[DFT-PBEsol] ordered ZnSe₀.₅Te₀.₅ (P3m1): conduction-band effective mass = 0.09 m_e